1. tetragonal Hf1 Mn2 Ti3 (space group P4/mmm): PET-OMat-S (machine-learned potential) elastic constant C44 24.91 GPa, Poisson's ratio (Hill average) 0.366, longitudinal speed of sound in a polycrystal 4.720 km/s, transverse speed of sound in a polycrystal 2.169 km/s, elastic Debye temperature 292.6 K
2. KInCl3 (space group R3), Ga substituting for In (site 1 of 2), 1 in 8: r2SCAN+D3(BJ) substitution energy 0.40 eV
3. monoclinic Ag1 Cd2 Cu3 Se8 Sn2 (space group C2): PET-OMat-S (machine-learned potential) bulk modulus 50 GPa
4. Sr2AgZn (space group P4/mmm): PBEsol volume 28.1 Å³/atom